DFT results

Compound  Space group  Method  Result
Ca₂MnZrO₆  P2₁/c, monoclinic  r2SCAN+U and HSE06  ion-clamped dielectric constant 4.97; phonon contribution to the static permittivity 19.7; index of refraction 2.23; Δn 0.019; below-bandgap Fresnel reflectance 0.145; α_el 15.8 Å³ per formula unit
WMo₂Te₂Se₄  P3m1, trigonal  r2SCAN and r2SCAN+rVV10  ion-clamped dielectric constant 13.1; phonon contribution to the static permittivity 0.54; index of refraction 3.62; Δn 1.581; below-bandgap Fresnel reflectance 0.322; α_el 39.4 Å³ per formula unit
SrY₂S₄  Pnma, orthorhombic  DFT (r2SCAN)  ion-clamped dielectric constant 5.44; phonon contribution to the static permittivity 10.1; index of refraction 2.33; Δn 0.070; below-bandgap Fresnel reflectance 0.160; α_el 24.6 Å³ per formula unit
scandium triiodide  R-3, rhombohedral  r2SCAN and r2SCAN+rVV10  ion-clamped dielectric constant 4.94; phonon contribution to the static permittivity 3.43; index of refraction 2.22; Δn 0.197; below-bandgap Fresnel reflectance 0.144; α_el 20.5 Å³ per formula unit
La(CN2)F  P21/m  DFT (r2SCAN)  ion-clamped dielectric constant 4.02; phonon contribution to the static permittivity 9.30; index of refraction 2.01; Δn 0.488; below-bandgap Fresnel reflectance 0.112; α_el 8.07 Å³ per formula unit
Fe2O(SO4)2  C2/m  hybrid DFT (HSE06)  ion-clamped dielectric constant 3.37; index of refraction 1.84; Δn 0.054; below-bandgap Fresnel reflectance 0.087; α_el 16.4 Å³ per formula unit
AgAlSnTe4  I-4  hybrid DFT (HSE06)  ion-clamped dielectric constant 8.75; index of refraction 2.96; Δn 0.046; below-bandgap Fresnel reflectance 0.245; α_el 39.7 Å³ per formula unit
RbYbI3  Pnma  r2SCAN and r2SCAN+rVV10  ion-clamped dielectric constant 3.84; phonon contribution to the static permittivity 2.79; index of refraction 1.96; Δn 0.112; below-bandgap Fresnel reflectance 0.105; α_el 23.4 Å³ per formula unit
Li₂VO₂(PO₄)  Pna2₁, orthorhombic  DFT (r2SCAN)  ion-clamped dielectric constant 3.26; phonon contribution to the static permittivity 5.19; index of refraction 1.80; Δn 0.076; below-bandgap Fresnel reflectance 0.082; α_el 10.4 Å³ per formula unit
Rb₂SiS₃  C2/m, monoclinic  hybrid DFT (HSE06)  ion-clamped dielectric constant 3.25; index of refraction 1.80; Δn 0.118; below-bandgap Fresnel reflectance 0.082; α_el 17.8 Å³ per formula unit
La2CoTi3O10  I-4m2  r2SCAN+U and HSE06  ion-clamped dielectric constant 4.85; phonon contribution to the static permittivity 54.0; index of refraction 2.20; Δn 0.042; below-bandgap Fresnel reflectance 0.141; α_el 26.6 Å³ per formula unit
TiV7O12  P1  hybrid DFT (HSE06)  ion-clamped dielectric constant 8.64; index of refraction 2.94; Δn 0.821; below-bandgap Fresnel reflectance 0.242; α_el 35.0 Å³ per formula unit